Simulation summary

Crystal, Symmetry, System, Functional, Remark, Result
zinc blende GaAs, F4̄3m, "titanium on the gallium site, 1 × 10^20 defects per cm^3, each with charge -1 and 2 unpaired electrons, no phonon scattering by free carriers", HSE06 (partly with r²SCAN force constants) + T-matrix and Boltzmann transport, "the same calculation in r2SCAN missed its lab check on dopants that give free carriers; the defect's scattering is probably a little low; leaves out scattering by the defect's spin or reorientation; from a small supercell, whose images affect the defect strongly", phonon thermal conductivity at 300 K with defect-induced force-constant changes but no mass difference 30.8 W/(m·K)
wurtzite AlN, -, "interstitial arsenic, uncharged, 1 unpaired spin per defect, 1×10^20 defects per cm³, mean over directions", PBEsol (partly with r²SCAN force constants) + T-matrix and Boltzmann transport, the same calculation in r2SCAN missed its lab check; leaves out scattering by the defect's spin or reorientation, "κ_L (300 K, massless defect, IFC perturbation only) 115 W/(m·K)"
4H-SiC, -, "interstitial nickel, 4H structure, +1 charge state, spin moment 1 μB, carrier scattering excluded, n_def = 1×10²⁰ cm⁻³, isotropic average", HSE06 (partly with r²SCAN force constants) + T-matrix and Boltzmann transport, "the same calculation in r2SCAN missed its lab check on dopants that give free carriers; the defect's scattering is probably a little low; leaves out scattering by the defect's spin or reorientation; rough, as its electronic state depends on the k-points", "κ_L (300 K, massless defect, IFC perturbation only) 272 W/(m·K)"
C, Fd3̄m, "magnesium substitutional, 1×10^20 uncharged defects per cm³, each with 2 unpaired electrons", r²SCAN + T-matrix and Boltzmann transport, "this method missed its lab check; leaves out scattering by the defect's spin or reorientation; rough, as its spin state depends on the k-points; rough, as a distortion around the defect is nearly unstable; sensitive to a small gap between the defect's levels", lattice thermal conductivity at 300 K with defect scattering from the mass difference only 1210 W/(m·K); phonon thermal conductivity at 300 K with defect-induced force-constant changes but no mass difference 280 W/(m·K)
zinc blende GeSi, F4̄3m, "tungsten on the germanium site, modeled as ordered, q = -2 defects at 1E20/cm³, no phonon scattering by electrons or holes", HSE06 (partly with r²SCAN force constants) + T-matrix and Boltzmann transport, "the same calculation in r2SCAN missed its lab check on dopants that give free carriers; from a small supercell, whose images affect the defect strongly; the real, disordered material conducts heat much less well", "κ_L (300 K, boundary MFP 20 nm) 7.43 W/(m·K); κ_L (300 K, boundary MFP 100 nm) 14.5 W/(m·K); κ_L (300 K, boundary MFP 1000 nm) 24.8 W/(m·K)"
α-Al₂O₃, -, "chromium on the aluminum site, 1 × 10^20 defects per cm^3, each with charge -1 and 4 unpaired electrons, no phonon scattering by free carriers", PBEsol (partly with r²SCAN force constants) + T-matrix and Boltzmann transport, the same calculation in r2SCAN missed its lab check on dopants that give free carriers; the defect's scattering is probably a little low; leaves out scattering by the defect's spin or reorientation; sensitive to a small gap between the defect's levels, κ_lat perpendicular to c at 300 K 29.0 W/(m·K); lattice contribution to the thermal conductivity in the c direction at 300 K 29.0 W/(m·K)
rutile GeO₂, -, "carbon on the oxygen site, defect charge -1, spin moment 1 μ_B, 1×10²⁰ defects per cm³, phonon-electron scattering not included", HSE06 (partly with r²SCAN force constants) + T-matrix and Boltzmann transport, the same calculation in r2SCAN missed its lab check on dopants that give free carriers; the defect's scattering is probably a little low; leaves out scattering by the defect's spin or reorientation, κ_lat perpendicular to c at 300 K 40.1 W/(m·K); lattice contribution to the thermal conductivity in the c direction at 300 K 64.5 W/(m·K)
α-Ga₂O₃, R3̄c, "chlorine on the oxygen site, charge state +1, free-carrier scattering neglected, defect concentration 1 × 10²⁰ cm⁻³, directionally averaged", PBEsol (partly with r²SCAN force constants) + T-matrix and Boltzmann transport, the same calculation in r2SCAN missed its lab check on dopants that give free carriers, lattice thermal conductivity at 300 K with defect scattering from the mass difference only 15.2 W/(m·K)
beta-Si3N4, P63/m, "K on Si's site, charge -3, K relaxed off the site, like an interstitial beside a vacancy, no free-carrier scattering, averaged over directions", PBEsol (partly with r²SCAN force constants) + T-matrix and Boltzmann transport, "the same calculation in r2SCAN missed its lab check on dopants that give free carriers; the defect's scattering is probably a little low; this method makes the pure crystal's conductivity far too high; rough, as a distortion around the defect is nearly unstable", phonon thermal conductivity at 300 K and a defect density of 1 × 10¹⁷ cm⁻³ 162 W/(m·K); κ_L at 300 K with 1 × 10¹⁸ defects/cm³ 159 W/(m·K); κ_lat(300 K) at a defect concentration of 1×10¹⁹ cm⁻³ 131 W/(m·K); lattice thermal conductivity (LTC) with 1 × 10^20 defects/cm^3 at T = 300 K 63.3 W/(m·K)